DFT results

We ran DFT-HSE06 on CsSb$_{4}$O$_{6}$I in No. 191 and found that its calculated smallest valence-to-conduction band separation at the same k-point is 3.62 eV.